When Cr₂O₆Pd (space group Pnnm) (T = 300 K) is calculated with r2SCAN+U, the upper cut-off frequency enclosing 50% of the integrated spectral thermal conductivity κ(ω) for 100 nm grains is 128 cm⁻¹ and the upper cut-off frequency enclosing 90% of the integrated spectral thermal conductivity κ(ω) for 100 nm grains is 278 cm⁻¹.

We ran r2SCAN+rVV10 on calcium phosphide (space group Ia3̄) (T = 600 K) and found that its upper cut-off frequency enclosing 50% of the integrated spectral thermal conductivity κ(ω) for 100 nm grains is 57 cm⁻¹ and its upper cut-off frequency enclosing 90% of the integrated spectral thermal conductivity κ(ω) for 100 nm grains is 170 cm⁻¹.

We ran r2SCAN on Na₂O₆Si₂Zn (space group Fdd2) (T = 300 K) and found that its upper cut-off frequency enclosing 50% of the integrated spectral thermal conductivity κ(ω) for 100 nm grains is 68 cm⁻¹ and its upper cut-off frequency enclosing 90% of the integrated spectral thermal conductivity κ(ω) for 100 nm grains is 350 cm⁻¹.

We ran r2SCAN on KNiIO6 (space group P312) (at 300 K) and found that its upper cut-off frequency enclosing 50% of the integrated spectral thermal conductivity κ(ω) for 100 nm grains is 95 cm⁻¹ and its upper cut-off frequency enclosing 90% of the integrated spectral thermal conductivity κ(ω) for 100 nm grains is 319 cm⁻¹.

When Co₂O₆SbZn (space group P1) (T = 600 K) is calculated with r2SCAN+U, the upper cut-off frequency enclosing 50% of the integrated spectral thermal conductivity κ(ω) for 100 nm grains is 77 cm⁻¹ and the upper cut-off frequency enclosing 90% of the integrated spectral thermal conductivity κ(ω) for 100 nm grains is 209 cm⁻¹.

We ran r2SCAN on perovskite praseodymium scandate (T = 600 K) and found that its upper cut-off frequency enclosing 50% of the integrated spectral thermal conductivity κ(ω) for 100 nm grains is 70 cm⁻¹ and its upper cut-off frequency enclosing 90% of the integrated spectral thermal conductivity κ(ω) for 100 nm grains is 291 cm⁻¹.

We ran r2SCAN on CuMg₂O₈P₂ (space group P1̄) (T = 300 K) and found that its upper cut-off frequency enclosing 50% of the integrated spectral thermal conductivity κ(ω) for 100 nm grains is 107 cm⁻¹ and its upper cut-off frequency enclosing 90% of the integrated spectral thermal conductivity κ(ω) for 100 nm grains is 238 cm⁻¹.

When Ir4Si5 (space group P21/m) (at 300 K) is calculated with r2SCAN, the upper cut-off frequency enclosing 50% of the integrated spectral thermal conductivity κ(ω) for 100 nm grains is 77 cm⁻¹ and the upper cut-off frequency enclosing 90% of the integrated spectral thermal conductivity κ(ω) for 100 nm grains is 146 cm⁻¹.

When CuS₃SrY (space group Pnma) (T = 300 K) is calculated with r2SCAN, the upper cut-off frequency enclosing 50% of the integrated spectral thermal conductivity κ(ω) for 100 nm grains is 67 cm⁻¹ and the upper cut-off frequency enclosing 90% of the integrated spectral thermal conductivity κ(ω) for 100 nm grains is 151 cm⁻¹.

We ran r2SCAN on germanium dioxide (space group I4̄m2) (T = 600 K) and found that its upper cut-off frequency enclosing 50% of the integrated spectral thermal conductivity κ(ω) for 100 nm grains is 70 cm⁻¹ and its upper cut-off frequency enclosing 90% of the integrated spectral thermal conductivity κ(ω) for 100 nm grains is 187 cm⁻¹.

We ran r2SCAN on CaSn(BO3)2 (space group R-3) (at 300 K) and found that its upper cut-off frequency enclosing 50% of the integrated spectral thermal conductivity κ(ω) for 100 nm grains is 102 cm⁻¹ and its upper cut-off frequency enclosing 90% of the integrated spectral thermal conductivity κ(ω) for 100 nm grains is 222 cm⁻¹.

We ran r2SCAN on CaMg₂O₇Ti₂ (space group Cmc2₁) (T = 600 K) and found that its upper cut-off frequency enclosing 50% of the integrated spectral thermal conductivity κ(ω) for 100 nm grains is 92 cm⁻¹ and its upper cut-off frequency enclosing 90% of the integrated spectral thermal conductivity κ(ω) for 100 nm grains is 323 cm⁻¹.

When cadmium sulfate (space group Cmcm) (T = 300 K) is calculated with r2SCAN, the upper cut-off frequency enclosing 50% of the integrated spectral thermal conductivity κ(ω) for 100 nm grains is 59 cm⁻¹ and the upper cut-off frequency enclosing 90% of the integrated spectral thermal conductivity κ(ω) for 100 nm grains is 193 cm⁻¹.

We ran r2SCAN+U on MnO₆Sm₂Ti (space group P2₁/c) (T = 600 K) and found that its upper cut-off frequency enclosing 50% of the integrated spectral thermal conductivity κ(ω) for 100 nm grains is 61 cm⁻¹ and its upper cut-off frequency enclosing 90% of the integrated spectral thermal conductivity κ(ω) for 100 nm grains is 239 cm⁻¹.

When Ir₂P₂Sr (space group P3₂21) (T = 300 K) is calculated with r2SCAN, the upper cut-off frequency enclosing 50% of the integrated spectral thermal conductivity κ(ω) for 100 nm grains is 62 cm⁻¹ and the upper cut-off frequency enclosing 90% of the integrated spectral thermal conductivity κ(ω) for 100 nm grains is 114 cm⁻¹.

We ran r2SCAN+rVV10 on Rb₂S₃Si (space group C2/m) (T = 300 K) and found that its upper cut-off frequency enclosing 50% of the integrated spectral thermal conductivity κ(ω) for 100 nm grains is 37 cm⁻¹ and its upper cut-off frequency enclosing 90% of the integrated spectral thermal conductivity κ(ω) for 100 nm grains is 112 cm⁻¹.

We ran r2SCAN+rVV10 on BaAl2Te2Se2 (space group Cccm) (at 300 K) and found that its upper cut-off frequency enclosing 50% of the integrated spectral thermal conductivity κ(ω) for 100 nm grains is 45 cm⁻¹ and its upper cut-off frequency enclosing 90% of the integrated spectral thermal conductivity κ(ω) for 100 nm grains is 318 cm⁻¹.

When Ba3MgSb2O9 (space group P-3m1) (at 300 K) is calculated with r2SCAN, the upper cut-off frequency enclosing 50% of the integrated spectral thermal conductivity κ(ω) for 100 nm grains is 82 cm⁻¹ and the upper cut-off frequency enclosing 90% of the integrated spectral thermal conductivity κ(ω) for 100 nm grains is 241 cm⁻¹.

We ran r2SCAN+rVV10 on KMnSb (space group P4/nmm) (T = 300 K) and found that its upper cut-off frequency enclosing 50% of the integrated spectral thermal conductivity κ(ω) for 100 nm grains is 54 cm⁻¹ and its upper cut-off frequency enclosing 90% of the integrated spectral thermal conductivity κ(ω) for 100 nm grains is 117 cm⁻¹.

When MgZnTi2O6 (space group R3) (at 300 K) is calculated with r2SCAN, the upper cut-off frequency enclosing 50% of the integrated spectral thermal conductivity κ(ω) for 100 nm grains is 89 cm⁻¹ and the upper cut-off frequency enclosing 90% of the integrated spectral thermal conductivity κ(ω) for 100 nm grains is 313 cm⁻¹.

We ran r2SCAN+rVV10 on Au₂STe (space group Cm) (T = 300 K) and found that its upper cut-off frequency enclosing 50% of the integrated spectral thermal conductivity κ(ω) for 100 nm grains is 40 cm⁻¹ and its upper cut-off frequency enclosing 90% of the integrated spectral thermal conductivity κ(ω) for 100 nm grains is 83 cm⁻¹.

When RbNa2BO3 (space group Pmmn) (at 300 K) is calculated with r2SCAN, the upper cut-off frequency enclosing 50% of the integrated spectral thermal conductivity κ(ω) for 100 nm grains is 70 cm⁻¹ and the upper cut-off frequency enclosing 90% of the integrated spectral thermal conductivity κ(ω) for 100 nm grains is 214 cm⁻¹.

We ran r2SCAN on BLa₃O₉W (space group P6₃) (T = 300 K) and found that its upper cut-off frequency enclosing 50% of the integrated spectral thermal conductivity κ(ω) for 100 nm grains is 62 cm⁻¹ and its upper cut-off frequency enclosing 90% of the integrated spectral thermal conductivity κ(ω) for 100 nm grains is 389 cm⁻¹.

We ran r2SCAN on KCuPO4 (space group Cmce) (at 300 K) and found that its upper cut-off frequency enclosing 50% of the integrated spectral thermal conductivity κ(ω) for 100 nm grains is 58 cm⁻¹ and its upper cut-off frequency enclosing 90% of the integrated spectral thermal conductivity κ(ω) for 100 nm grains is 268 cm⁻¹.